According to r²SCAN, an In_i⁰ center in Au2AgIn2 in Pmmn (pure-element reservoirs, 30-atom supercell) has an energy of formation of 0.74 eV.

According to optPBE-vdW, a neutral Au vacancy (4-fold site) in Y2PdAu3Ga4 in P-4m2 (30-atom cell, from the pure elements) (remark: doubtful: it includes the strain energy of another functional's geometry) has an energy of formation of 0.10 eV.